* PtGeO3(010) surface (Cc, #9), 5.9 Å thick: PBEsol average nearest-neighbor distance 1.869 angstrom, film thickness measured between the outermost atomic centers 4.548 angstrom, minimum distance between any two atoms 1.813 angstrom
* Fe3CoPdNi (Amm2), (010) surface, 5.3 Å film: LDA average nearest-neighbor distance 2.417 angstrom, film thickness measured between the outermost atomic centers 3.782 angstrom, minimum distance between any two atoms 2.335 angstrom
* MoFeGa (I4mm), (100) surface, 7.1 Å film: PBEsol (remark: doubtful) average nearest-neighbor distance 2.423 angstrom, film thickness measured between the outermost atomic centers 5.864 angstrom, minimum distance between any two atoms 2.323 angstrom
* B20 PtAl (P213), (001) surface, 9.8 Å film: PBE average nearest-neighbor distance 2.565 angstrom, film thickness measured between the outermost atomic centers 8.078 angstrom, minimum distance between any two atoms 2.529 angstrom
* PdNiGeSi(010) surface (P21/m, #11), 5.2 Å thick: PBEsol average nearest-neighbor distance 2.303 angstrom, film thickness measured between the outermost atomic centers 3.385 angstrom, minimum distance between any two atoms 2.227 angstrom
* MoSeTe (P63mc, #186), atomically thin sheet, 3L: rev-vdW-DF2 average nearest-neighbor distance 2.612 angstrom, separation of the outermost nuclei along the surface normal 17.12 angstrom, mean layer spacing 6.815 angstrom
* In3Al2As2Sb3 (Imm2), (100) surface, 8.9 Å film: PBE average nearest-neighbor distance 2.660 angstrom, film thickness measured between the outermost atomic centers 7.669 angstrom, minimum distance between any two atoms 2.460 angstrom
* tungsten phosphide (WP) (I41md, #109), (110) surface plane, 4.5 Å thick: PBEsol average nearest-neighbor distance 2.417 angstrom, film thickness measured between the outermost atomic centers 3.674 angstrom, minimum distance between any two atoms 2.374 angstrom